DFT results

crystal; space group; functional; elastic constant (C11) [GPa]; elastic constant (C12) [GPa]; elastic constant (C13) [GPa]; elastic constant (C33) [GPa]; elastic constant (C44) [GPa]; elastic constant (C14) [GPa]
rhombohedral Sc-Ni-Pd-Cu compound Sc4NiPdCu2; R-3m, #166; r2SCAN; 163; 82.3; 77.7; 166; 38.6; -4.3